1. tetragonal SrNiSn₂Ge in I4mm, #107: HSE06 elastic stiffness c33 119.2 GPa, elastic stiffness c44 38.35 GPa, VRH Poisson's ratio 0.266, polycrystalline P-wave velocity 4.242 km s⁻¹, transverse wave speed cT in a polycrystalline solid 2.395 km s⁻¹, θD from the mean sound velocity 281.1 K
2. tetragonal Ru₂PtNiAl₄ in P4mm, #99, at the lattice parameters of Ru₂CoNiAl₄: PBEsol elastic stiffness c33 402.5 GPa, elastic stiffness c44 131.9 GPa, VRH Poisson's ratio 0.301, polycrystalline P-wave velocity 6.597 km s⁻¹, transverse wave speed cT in a polycrystalline solid 3.522 km s⁻¹, θD from the mean sound velocity 506.1 K
3. SrPb2N2 in P-3m1: PBEsol elastic stiffness c33 47.31 GPa, elastic stiffness c44 18.77 GPa, VRH Poisson's ratio 0.239, polycrystalline P-wave velocity 3.118 km s⁻¹, transverse wave speed cT in a polycrystalline solid 1.827 km s⁻¹, θD from the mean sound velocity 221.7 K
4. tetragonal BaScGeF in P4/nmm, #129: r2SCAN elastic stiffness c33 47.24 GPa, elastic stiffness c44 20.11 GPa, VRH Poisson's ratio 0.272, polycrystalline P-wave velocity 4.040 km s⁻¹, transverse wave speed cT in a polycrystalline solid 2.260 km s⁻¹, θD from the mean sound velocity 255.1 K
5. tetragonal EuNiGa₆ in P4/mmm, #123: HSE06 elastic stiffness c33 150.3 GPa, elastic stiffness c44 32.52 GPa, maximum atom-resolved spin moment 6.967 μB, VRH Poisson's ratio 0.268, polycrystalline P-wave velocity 4.232 km s⁻¹, transverse wave speed cT in a polycrystalline solid 2.383 km s⁻¹
6. hexagonal ScAgO₂ in P6₃/mmc, #194, at the lattice parameters of LuAgO₂: HSE06 elastic stiffness c33 222.9 GPa, elastic stiffness c44 23.50 GPa, VRH Poisson's ratio 0.270, polycrystalline P-wave velocity 5.162 km s⁻¹, transverse wave speed cT in a polycrystalline solid 2.896 km s⁻¹, θD from the mean sound velocity 381.5 K
7. tetragonal ZrNbAg₁₂Sb₂ in I4/mmm, #139: r2SCAN elastic stiffness c33 119.3 GPa, elastic stiffness c44 34.59 GPa, VRH Poisson's ratio 0.418
8. Ru3Sn4 in R-3m: r2SCAN elastic stiffness c33 232.9 GPa, elastic stiffness c44 49.91 GPa, VRH Poisson's ratio 0.348, polycrystalline P-wave velocity 4.690 km s⁻¹, transverse wave speed cT in a polycrystalline solid 2.265 km s⁻¹, θD from the mean sound velocity 287.0 K